1. SrPtCuGe$_{2}$ (I$\bar{4}$m2): r²SCAN R at λ = 450 nm 40 %, R at λ = 550 nm 31 %, R at λ = 633 nm 47 %, R at λ = 650 nm 47 %
2. BaYCu$_{10}$ (Pmmm): r²SCAN R at λ = 450 nm 51 %, R at λ = 550 nm 55 %, R at λ = 633 nm 62 %, R at λ = 650 nm 64 %
3. CaNiPtGe2 (I-4m2): r²SCAN R at λ = 450 nm 44 %, R at λ = 550 nm 39 %, R at λ = 633 nm 49 %, R at λ = 650 nm 53 %
4. HfTcCoSn (F$\bar{4}$3m): r²SCAN R at λ = 450 nm 42 %, R at λ = 550 nm 48 %, R at λ = 633 nm 53 %, R at λ = 650 nm 52 %
5. Y$_{2}$Rh$_{5}$CuSi$_{2}$ (P4/mbm): r²SCAN R at λ = 450 nm 46 %, R at λ = 550 nm 56 %, R at λ = 633 nm 62 %, R at λ = 650 nm 61 %
6. ordered BaMg$_{0.5}$Zn$_{1.5}$Al$_{2}$ (P$\bar{4}$m2): r²SCAN R at λ = 450 nm 54 %, R at λ = 550 nm 55 %, R at λ = 633 nm 58 %, R at λ = 650 nm 57 %
7. Mg5In4 (I4/mmm): r²SCAN R at λ = 450 nm 89 %, R at λ = 550 nm 88 %, R at λ = 633 nm 87 %, R at λ = 650 nm 86 %
8. Cu2In3Ga9 (Immm): r²SCAN R at λ = 450 nm 84 %, R at λ = 550 nm 84 %, R at λ = 633 nm 83 %, R at λ = 650 nm 83 %
9. HfTe2 (P63mc): r2SCAN+rVV10 R at λ = 450 nm 22 %, R at λ = 550 nm 44 %, R at λ = 633 nm 54 %, R at λ = 650 nm 55 %
10. Pd3Si (C2/m): r²SCAN R at λ = 450 nm 54 %, R at λ = 550 nm 59 %, R at λ = 633 nm 62 %, R at λ = 650 nm 62 %
11. La4Zn (I4/mmm): r²SCAN R at λ = 450 nm 67 %, R at λ = 550 nm 63 %, R at λ = 633 nm 62 %, R at λ = 650 nm 63 %
12. YTiSi$_{3}$ (P6$_{3}$/mmc): r²SCAN R at λ = 450 nm 47 %, R at λ = 550 nm 48 %, R at λ = 633 nm 47 %, R at λ = 650 nm 47 %
13. LaCuP$_{2}$ (P4/nmm): r²SCAN R at λ = 450 nm 40 %, R at λ = 550 nm 37 %, R at λ = 633 nm 37 %, R at λ = 650 nm 37 %
14. ScTiN$_{2}$ (R$\bar{3}$m): r²SCAN R at λ = 450 nm 19 %, R at λ = 550 nm 19 %, R at λ = 633 nm 25 %, R at λ = 650 nm 35 %
15. SrPt5Sb2 (Immm): r²SCAN R at λ = 450 nm 45 %, R at λ = 550 nm 54 %, R at λ = 633 nm 57 %, R at λ = 650 nm 57 %
16. Mg$_{5}$AgSn$_{4}$ (P4/mmm): r²SCAN R at λ = 450 nm 79 %, R at λ = 550 nm 81 %, R at λ = 633 nm 80 %, R at λ = 650 nm 82 %
17. Y3Ni3In (Cmcm): r²SCAN R at λ = 450 nm 53 %, R at λ = 550 nm 55 %, R at λ = 633 nm 56 %, R at λ = 650 nm 56 %
18. ordered CuGeAs$_{0.5}$P$_{1.5}$ (C2): r²SCAN R at λ = 450 nm 32 %, R at λ = 550 nm 24 %, R at λ = 633 nm 18 %, R at λ = 650 nm 23 %
19. Mg$_{3}$Ni$_{2}$Ge$_{3}$ (Cmcm): r²SCAN R at λ = 450 nm 47 %, R at λ = 550 nm 49 %, R at λ = 633 nm 57 %, R at λ = 650 nm 57 %
20. Ca$_{3}$Y$_{3}$Ni$_{4}$ (Amm2): r²SCAN R at λ = 450 nm 57 %, R at λ = 550 nm 55 %, R at λ = 633 nm 56 %, R at λ = 650 nm 57 %
21. In$_{3}$Ga$_{4}$Sn$_{2}$ (P$\bar{1}$): r²SCAN R at λ = 450 nm 82 %, R at λ = 550 nm 80 %, R at λ = 633 nm 81 %, R at λ = 650 nm 81 %
22. SrIr$_{2}$Si$_{2}$ (Fddd): r²SCAN R at λ = 450 nm 37 %, R at λ = 550 nm 32 %, R at λ = 633 nm 38 %, R at λ = 650 nm 39 %
23. YbRhIn (Pnma): r²SCAN R at λ = 450 nm 51 %, R at λ = 550 nm 55 %, R at λ = 633 nm 58 %, R at λ = 650 nm 59 %
24. Mg$_{5}$InSn$_{3}$ (P6$_{3}$/mcm): r²SCAN R at λ = 450 nm 77 %, R at λ = 550 nm 78 %, R at λ = 633 nm 78 %, R at λ = 650 nm 78 %
25. La4GeBiSe2 (P2/m): r2SCAN+rVV10 R at λ = 450 nm 33 %, R at λ = 550 nm 31 %, R at λ = 633 nm 30 %, R at λ = 650 nm 30 %
26. Sr3Pd4Zn2 (C2/m): r²SCAN R at λ = 450 nm 43 %, R at λ = 550 nm 49 %, R at λ = 633 nm 53 %, R at λ = 650 nm 54 %
27. Hf$_{3}$Pd$_{2}$CuAl$_{3}$ (P$\bar{6}$2m): r²SCAN R at λ = 450 nm 57 %, R at λ = 550 nm 56 %, R at λ = 633 nm 60 %, R at λ = 650 nm 59 %
28. Ca2Rh3P3 (Pmmn): r²SCAN R at λ = 450 nm 45 %, R at λ = 550 nm 51 %, R at λ = 633 nm 52 %, R at λ = 650 nm 52 %
29. Gd$_{2}$Pt (Pnma): r²SCAN R at λ = 450 nm 40 %, R at λ = 550 nm 46 %, R at λ = 633 nm 53 %, R at λ = 650 nm 53 %
30. Mg$_{3}$PdBi (P2$_{1}$/m): r²SCAN R at λ = 450 nm 53 %, R at λ = 550 nm 57 %, R at λ = 633 nm 57 %, R at λ = 650 nm 57 %
31. Nb6MnAl2 (P-62m): r²SCAN R at λ = 450 nm 57 %, R at λ = 550 nm 56 %, R at λ = 633 nm 56 %, R at λ = 650 nm 57 %
32. Sr$_{3}$Pd (Cmcm): r2SCAN+rVV10 R at λ = 450 nm 41 %, R at λ = 550 nm 57 %, R at λ = 633 nm 64 %, R at λ = 650 nm 65 %